First-principles data

Within PBE+D3(BJ), WMoSe$_2$S$_2$ [P$\bar{6}$m2] (2 + 2 superlattice) is found to have an elastic constant C13 of 12.17 GPa, an elastic constant C33 of 68.06 GPa, an elastic constant C44 of 23.05 GPa and a Poisson's ratio (Hill average) of 0.196.